{"compound": "La2YCu3O6", "space_group": "C2/m", "method": "MACE-MPA-0 (machine-learned potential)", "softest optical mode frequency at q = 0 (negative if unstable) [1/cm]": 52.23}
{"compound": "Ba1 Bi1 H1 Zn1", "space_group": "P3m1", "method": "PET-OMat-S (machine-learned potential)", "softest optical mode frequency at q = 0 (negative if unstable) [1/cm]": 78.91}
{"compound": "Ge1 Sn4 Te5", "space_group": "I4/mmm", "method": "PET-OMAD-S (machine-learned potential)", "softest optical mode frequency at q = 0 (negative if unstable) [1/cm]": -79.83}
{"compound": "Mo1 Nb6 Os1", "space_group": "Pmmm", "method": "MACE-MPA-0 (machine-learned potential)", "softest optical mode frequency at q = 0 (negative if unstable) [1/cm]": 104.8}
{"compound": "Co2 Sc4 Sn5", "space_group": "C2/m", "method": "MACE-MPA-0 (machine-learned potential)", "softest optical mode frequency at q = 0 (negative if unstable) [1/cm]": 39.88}
{"compound": "Al1 Ga1 P2", "space_group": "P3m1", "method": "DFT-PBEsol", "softest optical mode frequency at q = 0 (negative if unstable) [1/cm]": 85.81, "relative permittivity εr (electronic contribution, averaged over directions)": 9.446, "directionally averaged long-wavelength refractive index": 3.074}
{"compound": "C8H18N2O4", "space_group": "C2/m", "system": "at 1.5 GPa", "method": "rVV10", "softest optical mode frequency at q = 0 (negative if unstable) [1/cm]": -107.1}
{"compound": "Al5 As4 Bi3 Ga2", "space_group": "R3m", "method": "DFT-PBEsol", "softest optical mode frequency at q = 0 (negative if unstable) [1/cm]": 22.97}
{"compound": "Li1 Si1 Yb1", "space_group": "P-6m2", "method": "MACE-MPA-0 (machine-learned potential)", "softest optical mode frequency at q = 0 (negative if unstable) [1/cm]": 48.58}
{"compound": "Ca1 N1 Rh1", "space_group": "P4_2/mmc", "method": "SevenNet-l3i5 (machine-learned potential)", "softest optical mode frequency at q = 0 (negative if unstable) [1/cm]": 79.41}
{"compound": "Cs3 O2 S2 Ta1", "space_group": "Imm2", "method": "PET-MAD-S 1.6 (machine-learned potential)", "remark": "doubtful: it relaxed to a cell whose proportions differ from the given one's by over 8%", "softest optical mode frequency at q = 0 (negative if unstable) [1/cm]": -58.08}
{"compound": "C8H5NiS5", "space_group": "P2_1", "system": "at 3 GPa", "method": "rVV10", "softest optical mode frequency at q = 0 (negative if unstable) [1/cm]": 30.24}
{"compound": "Fe1 Sc2 Ta1", "space_group": "Imm2", "method": "PET-OMat-S (machine-learned potential)", "softest optical mode frequency at q = 0 (negative if unstable) [1/cm]": 107.7}
{"compound": "UCoGa5", "space_group": "P4/mmm", "system": "+3% uniaxial strain along [001]", "method": "PET-OMat-S (machine-learned potential)", "softest optical mode frequency at q = 0 (negative if unstable) [1/cm]": 99.51}
{"compound": "Cr1 V7", "space_group": "I4/mmm", "method": "MACE-MPA-0 (machine-learned potential)", "softest optical mode frequency at q = 0 (negative if unstable) [1/cm]": 156.4}
{"compound": "Fe1 Ge1 Rh1 Ti1", "space_group": "F-43m", "method": "DFT (r2SCAN)", "softest optical mode frequency at q = 0 (negative if unstable) [1/cm]": 191.1}
{"compound": "PtPdSi", "space_group": "Pnma", "method": "PET-OMAD-S (machine-learned potential)", "softest optical mode frequency at q = 0 (negative if unstable) [1/cm]": 58.49}
{"compound": "Co1 Pd2 Zn1", "space_group": "P4mm", "method": "MACE-MPA-0 (machine-learned potential)", "softest optical mode frequency at q = 0 (negative if unstable) [1/cm]": 99.77}
{"compound": "C4 Nb1 W2 Zr1", "space_group": "P2/m", "method": "PET-OMAD-S (machine-learned potential)", "softest optical mode frequency at q = 0 (negative if unstable) [1/cm]": -116.4}
{"compound": "Ca2ScRuO6", "space_group": "C2/m", "method": "MACE-MPA-0 (machine-learned potential)", "softest optical mode frequency at q = 0 (negative if unstable) [1/cm]": 88.45}
{"compound": "ScHfPt4Si2", "space_group": "Amm2", "method": "SevenNet-0 (machine-learned potential)", "softest optical mode frequency at q = 0 (negative if unstable) [1/cm]": 42.41}
{"compound": "F1 K1 O3 Si1 Sr1", "space_group": "P-6m2", "method": "DFT (LDA)", "softest optical mode frequency at q = 0 (negative if unstable) [1/cm]": -89.33}
{"compound": "BaPtSi3", "space_group": "I4mm", "system": "-3% biaxial strain in the (001) plane", "method": "PET-OMAD-S (machine-learned potential)", "softest optical mode frequency at q = 0 (negative if unstable) [1/cm]": 119.8}
{"compound": "CH7Ga3O", "space_group": "P-1", "method": "r²SCAN+D3(BJ)", "softest optical mode frequency at q = 0 (negative if unstable) [1/cm]": 33.30, "relative permittivity εr (electronic contribution, averaged over directions)": 3.116, "directionally averaged long-wavelength refractive index": 1.765}